| compound | case | theory | remark | result |
|---|---|---|---|---|
| amorphous In-Zn oxide (In:Zn = 2:1) | O atom (neighbours Zn at 2.05 Å (which has 4 O), In at 2.10 Å (5 O), In at 2.22 Å (7 O), In at 2.24 Å (5 O); 3.9 Å from the defect) at an O vacancy holding one H (charge +1; as H on metal; the missing O was bonded to 4 In and 1 Zn; nearest metals Zn at 2.1 Å, In at 2.3 Å, In at 2.3 Å, In at 2.5 Å and In at 2.7 Å) | HSE06 on r2SCAN geometries | such values missed their lab check; a learned potential made the glass | quadrupole coupling C_Q of ¹⁷O 0.83 MHz; field-gradient asymmetry η 0.33 |
| amorphous Ga-Zn oxide (Ga:Zn = 1:1) | O atom (neighbours Ga at 1.83 Å (which has 4 O), Ga at 1.90 Å (4 O), Zn at 1.98 Å (4 O); 3.75 Å from the defect) at an O vacancy (charge 0; the missing O was bonded to 2 Ga and 2 Zn; nearest metals Ga at 1.2 Å, Ga at 1.6 Å, Zn at 2.4 Å, Zn at 2.4 Å and Zn at 3.4 Å) | HSE06 on r2SCAN geometries | such values missed their lab check; a learned potential made the glass | quadrupole coupling C_Q of ¹⁷O 5.49 MHz; field-gradient asymmetry η 0.07 |
| amorphous InZnO_x (In/Zn = 1/2) | O atom (bonded to 2 In and 2 Zn at 1.99 to 2.26 Å), defect-free, melt-quenched sample 5 | HSE06 on r2SCAN geometries | such values missed their lab check; a learned potential made the glass | quadrupole coupling C_Q of ¹⁷O -1.61 MHz |
| amorphous InGaZnO_x (In/Ga/Zn molar ratio 2/1/2) | O atom (bonded to 2 In, 1 Ga and 1 Zn; 3.18 Å from the defect) at interstitial H (charge -1; as a hydroxyl; nearest metals In at 2.6 Å, Zn at 2.6 Å, Zn at 2.6 Å, In at 2.7 Å and In at 2.8 Å) | HSE06 on r2SCAN geometries | such values missed their lab check; a learned potential made the glass; it may ionize in a larger cell; metals trap two of the electrons, and in HSE06 such forms are almost never as stable as charge +1 | quadrupole coupling C_Q of ¹⁷O -3.88 MHz |
| amorphous In-Ga-Zn oxide (In:Ga:Zn = 2:1:1) | O atom (bonded to 3 In; 2.73 Å from the defect) at an O vacancy with one H 2.6 Å away (charge -1; as H on metal; the missing O was bonded to 3 In; the metals nearest to the vacant site are In at 1.7 Å, In at 1.8 Å, In at 2.3 Å, In at 3.1 Å and Ga at 3.4 Å) | r²SCAN | such values missed their lab check; a learned potential made the glass; it may ionize in a larger cell; metals trap two of the electrons, and in HSE06 such forms are almost never as stable as charge +1 | quadrupole coupling C_Q of ¹⁷O 2.65 MHz; field-gradient asymmetry η 0.21 |
| amorphous InGaZnO_x (In/Ga/Zn molar ratio 5/1/6) | O atom (bonded to 2 In and 2 Zn; 3.91 Å from the defect) at interstitial H (charge -1; as H on metal; nearest metals Zn at 1.6 Å, In at 2.0 Å, In at 3.3 Å, In at 3.3 Å and Zn at 3.4 Å) | HSE06 on r2SCAN geometries | such values missed their lab check; a learned potential made the glass; usually not the lowest form at this charge | quadrupole coupling C_Q of ¹⁷O 5.31 MHz |
| amorphous GaZnO_x (Ga/Zn = 2/1) | O atom (bonded to 2 Ga and 2 Zn at 1.88 to 2.14 Å), defect-free, melt-quenched sample 6 | r²SCAN | such values missed their lab check; a learned potential made the glass | quadrupole coupling C_Q of ¹⁷O -4.02 MHz; field-gradient asymmetry η 0.62 |
| amorphous In-Ga-Zn oxide (In:Ga:Zn = 1:3:6) | O atom (bonded to 2 Ga and 1 Zn; 3.45 Å from the defect) at an O vacancy (charge 0; the missing O was bonded to 4 Zn; nearest metals Zn at 1.6 Å, Zn at 1.8 Å, Zn at 1.8 Å, Zn at 2.9 Å and Zn at 3.1 Å) | HSE06 on r2SCAN geometries | such values missed their lab check; a learned potential made the glass | quadrupole coupling C_Q of ¹⁷O 5.64 MHz |
| amorphous InGaZnO_x (In/Ga/Zn molar ratio 2/3/1) | O atom (bonded to 2 Ga and 1 Zn; 3.15 Å from the defect) at an O vacancy holding two H (charge 0; as two H on metals; the missing O was bonded to 2 In and 1 Ga; nearest metals Ga at 1.8 Å, In at 2.1 Å, In at 2.5 Å, Ga at 3.0 Å and Zn at 3.0 Å) | r²SCAN | such values missed their lab check; a learned potential made the glass | quadrupole coupling C_Q of ¹⁷O 5.88 MHz; field-gradient asymmetry η 0.37 |
| amorphous InGaO_x (In/Ga = 3/1) | O atom (bonded to 3 In and 1 Ga at 2.04 to 2.22 Å), defect-free, melt-quenched sample 5 | HSE06 on r2SCAN geometries | such values missed their lab check; a learned potential made the glass | quadrupole coupling C_Q of ¹⁷O 2.74 MHz |
| amorphous In-Ga-Zn oxide (In:Ga:Zn = 1:2:1) | O atom (bonded to 1 Ga and 2 Zn; 2.92 Å from the defect) at an O vacancy with one H 3.5 Å away (charge -1; as H on metal; the missing O was bonded to 1 In and 2 Ga; the metals nearest to the vacant site are In at 1.5 Å, Ga at 1.7 Å, In at 2.6 Å, Ga at 2.9 Å and Ga at 3.2 Å) | r²SCAN | such values missed their lab check; a learned potential made the glass; metals trap two of the electrons, and in HSE06 such forms are almost never as stable as charge +1; the sign means little, as η is near 1 | quadrupole coupling C_Q of ¹⁷O 4.13 MHz; field-gradient asymmetry η 0.98 |
| amorphous GaZnO_x (Ga/Zn = 1/5) | O atom (bonded to 2 Ga and 1 Zn; 3.02 Å from the defect) at an O vacancy (charge 0; the missing O was bonded to 2 Ga and 1 Zn; nearest metals Ga at 1.6 Å, Ga at 1.8 Å, Zn at 2.5 Å, Zn at 3.0 Å and Zn at 3.4 Å) | r²SCAN | such values missed their lab check; a learned potential made the glass; the sign means little, as η is near 1 | quadrupole coupling C_Q of ¹⁷O 4.58 MHz; field-gradient asymmetry η 0.92 |
| amorphous InGaZnO_x (In/Ga/Zn molar ratio 1/4/1) | O atom (bonded to 3 Ga at 1.81 to 2.08 Å), defect-free, melt-quenched sample 4 | HSE06 on r2SCAN geometries | such values missed their lab check; a learned potential made the glass | quadrupole coupling C_Q of ¹⁷O 5.38 MHz |
| amorphous GaZnO_x (Ga/Zn = 1/2) | O atom (bonded to 1 Ga and 2 Zn at 1.80 to 1.95 Å), defect-free, melt-quenched sample 6 | HSE06 on r2SCAN geometries | such values missed their lab check; a learned potential made the glass | quadrupole coupling C_Q of ¹⁷O 4.25 MHz |
| amorphous InZnO_x (In/Zn = 1/1) | O atom (bonded to 3 In and 1 Zn; 2.87 Å from the defect) at an O vacancy (charge 0; the missing O was bonded to 2 In and 2 Zn; nearest metals In at 1.7 Å, In at 2.0 Å, Zn at 2.1 Å, Zn at 2.5 Å and In at 3.6 Å) | HSE06 on r2SCAN geometries | such values missed their lab check; a learned potential made the glass; the sign means little, as η is near 1 | quadrupole coupling C_Q of ¹⁷O -1.76 MHz |
| amorphous InGaO_x (In/Ga = 1/2) | O atom (bonded to 1 In and 2 Ga; 3.86 Å from the defect) at interstitial H (charge -1; as a hydroxyl; nearest metals Ga at 2.5 Å, Ga at 2.6 Å, In at 2.9 Å, In at 3.1 Å and Ga at 3.3 Å) | HSE06 on r2SCAN geometries | such values missed their lab check; a learned potential made the glass; it may ionize in a larger cell; metals trap two of the electrons, and in HSE06 such forms are almost never as stable as charge +1 | quadrupole coupling C_Q of ¹⁷O 5.40 MHz |
| amorphous InZnO_x (In/Zn = 1/3) | O atom (bonded to 4 Zn; 3.02 Å from the defect) at an O vacancy holding two H (charge +2; as one H on metal and a hydroxyl; the missing O was bonded to 1 In and 3 Zn; nearest metals In at 1.9 Å, Zn at 2.2 Å, Zn at 2.2 Å, Zn at 2.3 Å and In at 3.3 Å) | r²SCAN | such values missed their lab check; a learned potential made the glass | quadrupole coupling C_Q of ¹⁷O 2.14 MHz; field-gradient asymmetry η 0.58 |
| amorphous In2O3 | O atom (bonded to 4 In; 2.99 Å from the defect) at an O vacancy (charge +2; the missing O was bonded to 4 In; nearest metals In at 2.1 Å, In at 2.3 Å, In at 2.6 Å, In at 2.7 Å and In at 3.3 Å) | HSE06 on r2SCAN geometries | such values missed their lab check; a learned potential made the glass | quadrupole coupling C_Q of ¹⁷O -2.73 MHz |
| amorphous InGaZnO_x (In/Ga/Zn molar ratio 3/2/1) | O atom (bonded to 2 In and 1 Ga; 3.87 Å from the defect) at an O vacancy (charge 0; the missing O was bonded to 1 In and 2 Ga; nearest metals Ga at 1.5 Å, In at 1.9 Å, Ga at 2.2 Å, Ga at 3.4 Å and Ga at 3.5 Å) | HSE06 on r2SCAN geometries | such values missed their lab check; a learned potential made the glass | quadrupole coupling C_Q of ¹⁷O 3.90 MHz |
| amorphous InZnO_x (In/Zn = 5/1) | O atom (bonded to 2 In and 2 Zn; 3.59 Å from the defect) at an O vacancy (charge +2; the missing O was bonded to 3 In and 1 Zn; nearest metals In at 2.2 Å, In at 2.3 Å, Zn at 2.7 Å, In at 2.7 Å and In at 3.4 Å) | LAK on r2SCAN geometries | such values missed their lab check; a learned potential made the glass | quadrupole coupling C_Q of ¹⁷O 1.15 MHz |
| amorphous InGaZnO_x (In/Ga/Zn molar ratio 10/1/1) | O atom (bonded to 4 In; 3.02 Å from the defect) at interstitial H (charge -1; as H on metal; nearest metals In at 1.7 Å, Zn at 2.2 Å, Ga at 3.0 Å, In at 3.1 Å and In at 3.5 Å) | r²SCAN | such values missed their lab check; a learned potential made the glass; usually not the lowest form at this charge; includes a lasting rearrangement of the glass | quadrupole coupling C_Q of ¹⁷O -3.18 MHz; field-gradient asymmetry η 0.11 |
| amorphous In-Ga-Zn oxide (In:Ga:Zn = 4:1:1) | O atom (bonded to 4 In; 3.88 Å from the defect) at an O vacancy holding two H (charge 0; as two H on metals; the missing O was bonded to 3 In; nearest metals In at 2.1 Å, In at 2.2 Å, In at 2.2 Å, In at 3.0 Å and In at 3.4 Å) | r²SCAN | such values missed their lab check; a learned potential made the glass | quadrupole coupling C_Q of ¹⁷O 2.31 MHz; field-gradient asymmetry η 0.68 |
| amorphous Ga2O3 | O atom (bonded to 3 Ga; 3.00 Å from the defect) at interstitial H (charge -1; as H on metal; nearest metals Ga at 1.5 Å, Ga at 2.5 Å, Ga at 2.8 Å, Ga at 3.2 Å and Ga at 3.4 Å) | HSE06 on r2SCAN geometries | such values missed their lab check; a learned potential made the glass; usually not the lowest form at this charge | quadrupole coupling C_Q of ¹⁷O 3.61 MHz |
| amorphous InGaZnO_x (In/Ga/Zn molar ratio 3/1/1) | O atom (bonded to 3 In and 1 Zn; 3.05 Å from the defect) at an O vacancy holding two H (charge +2; as one H on metal and a hydroxyl; the missing O was bonded to 1 In and 2 Ga; nearest metals Ga at 1.9 Å, Ga at 2.2 Å, In at 2.8 Å, In at 3.4 Å and In at 3.5 Å) | LAK on r2SCAN geometries | such values missed their lab check; a learned potential made the glass | quadrupole coupling C_Q of ¹⁷O 3.43 MHz |
| amorphous InGaO_x (In/Ga = 1/5) | O atom (bonded to 3 Ga; 3.29 Å from the defect) at an O vacancy (charge +2; the missing O was bonded to 3 Ga; nearest metals Ga at 1.9 Å, Ga at 2.2 Å, Ga at 2.8 Å, Ga at 3.0 Å and Ga at 3.3 Å) | HSE06 on r2SCAN geometries | such values missed their lab check; a learned potential made the glass; includes a lasting rearrangement of the glass | quadrupole coupling C_Q of ¹⁷O 5.87 MHz |
| amorphous InGaO_x (In/Ga = 2/1) | O atom (bonded to 2 In and 2 Ga; 2.91 Å from the defect) at an O vacancy holding two H (charge 0; as two H on metals; the missing O was bonded to 1 In and 2 Ga; nearest metals Ga at 1.9 Å, Ga at 2.0 Å, In at 2.5 Å, In at 3.1 Å and In at 3.3 Å) | LAK on r2SCAN geometries | such values missed their lab check; a learned potential made the glass | quadrupole coupling C_Q of ¹⁷O 1.19 MHz |
| amorphous In-Ga-Zn oxide (In:Ga:Zn = 3:1:2) | O atom (bonded to 2 In and 2 Ga; 3.72 Å from the defect) at an O vacancy holding two H (charge +2; as one H on metal and a hydroxyl; the missing O was bonded to 4 In; nearest metals In at 2.1 Å, In at 2.3 Å, In at 2.3 Å, In at 2.6 Å and Ga at 3.5 Å) | r²SCAN | such values missed their lab check; a learned potential made the glass | quadrupole coupling C_Q of ¹⁷O 3.56 MHz; field-gradient asymmetry η 0.46 |
| amorphous InGaZnO_x (In/Ga/Zn molar ratio 1/3/2) | O atom (bonded to 2 Ga and 1 Zn; 3.45 Å from the defect) at an O vacancy holding one H (charge -1; as H on metal; the missing O was bonded to 2 Ga and 1 Zn; nearest metals Ga at 1.5 Å, Ga at 1.7 Å, Zn at 2.3 Å, Ga at 3.2 Å and Ga at 3.3 Å) | HSE06 on r2SCAN geometries | such values missed their lab check; a learned potential made the glass; metals trap two of the electrons, and in HSE06 such forms are almost never as stable as charge +1 | quadrupole coupling C_Q of ¹⁷O 4.33 MHz |